First-principles data

| formula | method | remark | binding energy of the free neutral atom to the sheet (positive if bound) [eV] |
|---|---|---|---|
| silicon ad-atom on a single freestanding sheet of 2H-phase MoS2 | rev-vdW-DF2 | not checked against measurements | 1.53 |
| bismuth ad-atom on a single freestanding sheet of 2H-phase WSe2 | r²SCAN+rVV10 | not checked against measurements | 0.29 |
| antimony ad-atom on a single freestanding sheet of 2H-phase MoSe2 | hybrid DFT (HSE06) | not checked against measurements | 0.05 |
| Ti_ad on the Se-terminated surface of free-standing monolayer MoSSe (Janus 2H) | rev-vdW-DF2 | the same atoms are lower as another defect; not checked against measurements | 2.10 |
| Co adatom on free-standing monolayer phosphorene | hybrid DFT (HSE06) | the same atoms are lower as another defect; not checked against measurements | 2.01 |
| substrate-free 1L 1T-SnS2 containing an intralayer C interstitial | rev-vdW-DF2 | depends on the cell's size; the same atoms are lower as another defect; not checked against measurements | 4.81 |
| K adatom on a freestanding 1T-phase PtS2 monolayer | rev-vdW-DF2 | not checked against measurements | 2.14 |
| lithium ad-atom on a single freestanding sheet of 2H-phase WS2 | hybrid DFT (HSE06) | depends on the cell's size; not checked against measurements | 1.31 |
| Ti adatom on a freestanding h-BN monolayer | rev-vdW-DF2 | not checked against measurements | 0.96 |
| an adatom of Ti on the S face on free-standing monolayer WSSe (Janus 2H) | hybrid DFT (HSE06) | not checked against measurements | 1.99 |
| an adatom of Ti on free-standing monolayer 1T-HfS2 | rev-vdW-DF2 | not checked against measurements | 4.80 |
| osmium ad-atom on a single freestanding sheet of 2H-phase MoTe2 | hybrid DFT (HSE06) | the same atoms are lower as another defect; not checked against measurements | 2.05 |
| In adatom on a freestanding InSe monolayer | r²SCAN+rVV10 | depends on the cell's size; not checked against measurements | 1.33 |
| an adatom of Cl on free-standing monolayer 1T-PtSe2 | r²SCAN+rVV10 | not checked against measurements | 1.32 |
| Sn adatom on a freestanding 1T-phase SnSe2 monolayer | rev-vdW-DF2 | depends on the cell's size; a carrier spreads over the cell; not checked against measurements | 3.59 |
| an adatom of Cl on free-standing monolayer PdS2 (pentagonal) | r²SCAN+rVV10 | not checked against measurements | 1.45 |